DFT results

Crystal  Symmetry  Case  Method  Remark  Result
the reaction CO* → C* + O* on Mo/Si-terminated tetragonal MoSi2(110)  -  -  rev-vdW-DF2  not checked against measurements  reaction energy relative to isolated adsorbed species, without coadsorbate interactions -0.33 eV
gaseous SiCl3(NHtBu)  -  name: (tert-butylamino)trichlorosilane  ωB97X-D3(BJ)  -  Si–Cl interatomic distance (central atom to ligand) 2.042 angstrom; Si-N internuclear distance 1.680 angstrom; Cl-Si-Cl bond angle (min.) 105 °; max. bond angle Cl-Si-Cl 108 °; smallest Cl–Si–N bond angle 106 °; maximum Cl-Si-N angle 114 °
SnCl4 adsorbed on silanol-terminated α-quartz SiO2(0001), 9.7 geminal Si–OH nm⁻²  -  adsorbed without dissociation, 0.70/nm²  rev-vdW-DF2//r2SCAN+rVV10  the same calculation in r2SCAN+rVV10 missed its lab check  electronic adsorption energy ΔE_ads, exothermic negative -0.44 eV
reaction MoCp(CO)2(NO)(g) + 3 O2(g) → Mo(s) + 3 CO2(g) + HCN(g) + 3 CO(g) + 2 H2(g)  -  -  optB88-vdW//rev-vdW-DF2  this method missed its lab check, putting depositions too far uphill  electronic contribution to the reaction energy -9.12 eV; Gibbs free energy of reaction at 200 °C and 1 bar partial pressure of each gas -12.90 eV; Gibbs free energy of reaction at 300 °C and 1 bar partial pressure of each gas -13.58 eV; Gibbs free energy of reaction at 400 °C and 1 bar partial pressure of each gas -14.26 eV
polar orthorhombic ZrO2 (space group 29) with cation-site Ba at 3.12% and compensating O vacancies on 1.56% of the O sublattice  -  lattice-matched to the polar phase's (001) plane under -2% biaxial strain, own minimum-energy orientation, cation disorder from a single Zr31BaO63 SQS  r2SCAN+rVV10  not checked against measurements  calculated Eg (counting any defect levels) 4.2 eV
gaseous Ru(CO)3(PH3)  -  name: tricarbonyl(phosphine)ruthenium  binary-encounter-Bethe (BEB) theory on Hartree-Fock orbitals with an ωB97M-V threshold  not checked against measurements; Hartree-Fock's electronic state may differ from DFT's  electron-impact ionization rate constant (Maxwellian EEDF, Te = 2 eV) 7.5e-16 m³/s; electron-impact ionization rate constant (Maxwellian EEDF, Te = 3 eV) 4.5e-15 m³/s; electron-impact ionization rate constant (Maxwellian EEDF, Te = 5 eV) 2.4e-14 m³/s; electron-impact ionization rate constant (Maxwellian EEDF, Te = 10 eV) 1.2e-13 m³/s
SiH4 adsorbed on hydroxylated wurtzite ZnO(0001) with 5.6 bridging OH per nm²  -  coverage 0.92 per nm², reacted: split into SiH3 (on O) and H (on Zn), 1 Si-H bond opened  RPBE-D3//r2SCAN+rVV10  not checked against measurements; the slab has an unscreened polarization field; other products may be lower  energy change on reactive adsorption of the gas-phase molecule (negative if exothermic) -1.47 eV
otherwise H-covered 4H-SiC(000-1)  -  reaction H(g) + CH3* → CH4(g) (abstraction by a radical) at a surface C atom, a neighbouring C bears H, 0.98 nm² cell  transition-state theory on r2SCAN+rVV10  this method missed its lab check on barriers  decadic logarithm of the rate of passage over the barrier (s⁻¹ per empty site) starting from gas at 1 Torr and 1100 °C 2.0; decadic logarithm of the rate of passage over the barrier (s⁻¹ per empty site) starting from gas at 1 Torr and 1350 °C 2.5; decadic logarithm of the rate of passage over the barrier (s⁻¹ per empty site) starting from gas at 1 Torr and 1600 °C 3.0
single gas-phase pair of neutral Cl and Ge atoms  -  most stable electronic state found, E = 0 for the dissociated atoms  scalar-relativistic CCSD(T)  not checked against measurements  pair potential V(r) at r = 1.5 Å 6.284 eV; pair potential V(r) at r = 1.6 Å 2.142 eV; pair potential V(r) at r = 1.8 Å -2.135 eV; pair potential V(r) at r = 2 Å -3.630 eV
substrate-free HfO2 film 8 cation layers thick, cut parallel to the (110) plane of the monoclinic P21/c crystal  -  added O coverage of 1 per 38 Å² on each face, bound as peroxide  r2SCAN+rVV10  not checked against measurements; rough  ΔE(S→T) 3.5 eV
hydrolytic Si–O scission aided by H3PO4(aq) in the Si(CH3)2(OH)-OSi(OH)3 cluster representing a low-k SiCOH dielectric  -  3 added explicit waters, c(etchant) = 1 mol/L, direct no-adduct path instead of the lowest path located  PBE0-D3(BJ)/SMD//B3LYP-D4  this method missed its lab check  maximum Gibbs energy rise from the reactants or any minimum to a later transition state at 25 °C 105.2 kJ mol⁻¹
clean Ru(0001)  -  reaction [C6H17N2Si]* + Hf(MeCp)2Me(OMe) → Me* + [C6H17N2Si]Hf(MeCp)2(OMe)* (Hf(MeCp)2Me(OMe) = methoxo(methyl)bis(methylcyclopentadienyl)hafnium) at a full inhibitor layer of bis(dimethylamino)dimethylsilane (bound by SiMe2(NMe2)2 → SiC6H17N2* + ½ H2; 1.9 per nm²), simulation cell cross-section 1.57 nm²  optB88-vdW//r2SCAN+rVV10  not checked against measurements; an unconfirmed saddle  ΔETS (vs. separated reactants) 0.99 eV; Ea from the adsorbed state 2.00 eV
Si  Fd-3m, cubic  Ga substituting for Si at the 90° Shockley partial, Burgers vector 1/6⟨112⟩, line along ⟨110⟩, glide plane (111), core structure: glide set, with the single-period reconstruction, one defect per 15.4 Å of line  r²SCAN  -  dNN(Ga), bulk, q = -1 2.38 angstrom; Löwdin charge of Ga in the bulk, charge state -1 -0.26 e
gaseous AlOCl2  -  name: dichlorooxoaluminium  ωB97M-V without VV10//ωB97X-D3(BJ)  -  μ_tot 0.72 D
displacement of one H2O from [Pd(H2O)4]²⁺(aq) by C3H3N2⁻(aq) to form [Pd(C3H4N2)(OH)(H2O)2]⁺(aq)  -  ligand, in any protonation state: imidazole  ωB97M-V/SMD//B3LYP-D4 with no outer waters  this method missed its lab check; the method's mean absolute error on like measurements is 8.1 log units  common logarithm of the equilibrium binding constant at 25 °C 30.7; standard free energy of reaction (ΔG°_r, 25 °C) -175.0 kJ mol⁻¹
reaction Cu(dmap)2* + O* → Cu(CH3N(CH3)CH2C(CH3)O)(dmap)* + OH* on Cu(111)  -  dmap: 1-dimethylamino-2-propoxide  rev-vdW-DF2  this method puts whole depositions too far uphill  reaction energy relative to isolated adsorbed species, without coadsorbate interactions -0.42 eV
InGaZnO4  P2/m, monoclinic  aluminum incorporated on the gallium sublattice adjacent to nitrogen incorporated on the oxygen sublattice, Ga/Zn order: rows, net charge: +2, spin: 1/2, site: O, neighbors: 2 Ga + 2 Zn (avg. 1.99 Å), symmetry: ~Cs  r2SCAN on HSE06 geometries  -  summed spin population Σρ(Al) 0.00 electrons; summed spin population Σρ(Ga) 0.00 electrons; summed spin population Σρ(In) 0.00 electrons; summed spin population Σρ(N) 0.50 electrons; summed spin population Σρ(O) 0.42 electrons; summed spin population Σρ(Zn) 0.08 electrons
CH3CH(CH3)NCHCHNC(CH2)CH3* dissociation to CH3CH(CH3)NCHCHNC(CH)CH3* + H* on the NiAl(110) surface exposing both Al and Ni  -  -  optB88-vdW//rev-vdW-DF2  not checked against measurements  reaction energy relative to isolated adsorbed species, without coadsorbate interactions 0.04 eV
polar orthorhombic ZrO2 (space group 29) with cation-site Mg at 3.12% and compensating O vacancies on 1.56% of the O sublattice  -  (001)-oriented film at 0% epitaxial strain, biaxial, one Zr31MgO63 special quasirandom structure, uniform switching through the t-phase  r²SCAN  the same calculation in r2SCAN+rVV10 missed its lab check; real films switch at far lower fields  intrinsic Ec from the steepest slope of the path (forward) 8.5 MV/cm; backward intrinsic coercive field (maximum-slope estimate from the switching path) 6.9 MV/cm
wurtzite GaN with Sc on 29.2% of the cation sites  -  stress-free, one quasi-random Ga34Sc14N48 cell, uniform polarization reversal through the layered hexagonal structure  r²SCAN  not checked against measurements  ΔEsw (switching barrier) 246.2 meV per formula unit; energy of the switched state relative to the initial state, with the dopant sites unchanged 1.2 meV per formula unit
Ni(CO)4* on Ni/Si-terminated NiSi(111) with Si* preadsorbed at 2.6 nm⁻²  -  cell cross-section 1.16 nm^2  rev-vdW-DF2  this method missed its lab check on clean surfaces  adsorbate binding energy (negative = attractive) -0.39 eV
substitutional N on the Te site in freestanding 2H-WTe2 monolayer  -  -  HSE  -  q at EF = E_VBM + Eg/2 -1 e; most positive thermodynamically stable charge 0.00 e; lower limit of the stable charge-state range -1 e
monoclinic ZrO2  P21/c  Os on Zr's site, net spin 0 μB at charge -2 and 1 μB at charge -3, in a metastable form at charge -2  r²SCAN  a lower electronic state was found; one charge is never the lowest (negative U); such energies were too low in their lab check  Eem^vert (e⁻ capture, initial q = -2) 0.60 eV; vertical optical ionization energy, electron to the conduction band, initial charge state -3 2.15 eV
reaction of Rh(CH2CHCH2)(CO)2 vapor with 4 equiv of O2 gas yielding solid rhodium, 5 equiv of CO2 gas and 5/2 equiv of H2 gas  -  -  ωB97M(2) with measured sublimation enthalpies  the same calculation in ωB97M-V missed its lab check  ΔH(298 K) of reaction -17.84 eV
In3AlAs4  P-43m  Co on Al's site, an ordered alloy  HSE  a further charge may be stable; this method missed its lab check  highest stable defect charge state 0.00 e; lower limit of the stable charge states -1 e
the aqueous cleavage of the Al-N bond of Al(OH)2(H2O)-NHAl(OH)2(H2O) (a cluster model of AlN) by acetic acid  -  3 further explicit waters, etchant at 1 mol/L, a path on which the metal first binds the new group  PBE0-D3(BJ)/SMD//B3LYP-D4  this method missed its lab check; the metal has fewer neighbors than in many solids, so may react far more easily than its film; the metal may hold too few waters; ωB97M-V's barriers on metals are below measured ones; forms with a further bridge, which can be much lower, were left out  maximum Gibbs energy rise from the reactants or any minimum to a later transition state at 25 °C 48.1 kJ mol⁻¹; log10 of the reaction rate per bond in 1/s from the Eyring equation at 25 °C with 1 M etchant 4.4
sinoite (Si2N2O)  -  boron incorporated on the silicon sublattice adjacent to interstitial hydrogen, charge +1, spin 1/2, about C1 symmetry, nucleus: N with 1 B at 1.64 Å and 2 Si at 1.80 to 1.82 Å, with the most spin  HSE  -  ¹⁴N principal hyperfine coupling constant (smallest in magnitude) -7.62 MHz; ¹⁴N principal hyperfine coupling constant (middle by magnitude) -7.69 MHz; largest-magnitude principal value of the ¹⁴N hyperfine tensor 103 MHz; core-polarization contribution to the ¹⁴N isotropic hyperfine coupling constant -37.0 MHz
SiHCH2CHCH2* dissociation to SiCH2CHCH2* + H* on the CoSi(100) surface exposing both Co and Si  -  -  rev-vdW-DF2  this method missed its lab check  ETS − EIS, with the adsorbed reactant as initial state 0.31 eV
P substituting for Ti at the (011) twin boundary in C54 TiSi2  -  3.53 solute atoms per nm², with a the shortest axis and c the longest  r2SCAN + Landauer transport  this method missed its lab check on pure metals' clean boundaries; may not be converged  added area-specific resistance vs. the undoped boundary 1.21 fΩ m²; RA product 2.04 fΩ m²; mean electron reflection probability 55.5 %; conductance per area from the Landauer formula 0.2720 ×10¹⁵ S/m²
monolayer Ga2Se3 in the α-In2Se3 structure  -  +1% equibiaxial strain, relaxation seeded with a polar structure, top/bottom metal coordination 6/4  HSE06 on r2SCAN+rVV10 geometries  not checked against measurements  P_2D (out of plane, positive upward) -11.50 pC/m; change in electrostatic potential from the vacuum below to the vacuum above -1.298 V
hydrolytic cleavage of the silicon–nitrogen bond of the SiCN model compound Si(NH2)3-N(CH3)SiH3 by H2O in an aqueous medium  -  +3 explicit H2O, pure H2O, associative  B3LYP-D4/C-PCM  this method missed its lab check; probably overstates the barrier, as another protonated group would leave first; ωB97M-V's Si-N barriers are far below those from measured etch rates  ΔG at 25 °C from the lower to the upper of the two points defining the ωB97M-V barrier 95.8 kJ mol⁻¹
gaseous SO2  -  name: sulfur dioxide  CCSD(T)//ωB97X-D3(BJ)  not checked against measurements  IE_ad 12.31 eV; electron affinity (vertical) 0.71 eV; vertical detachment energy of the anion 1.33 eV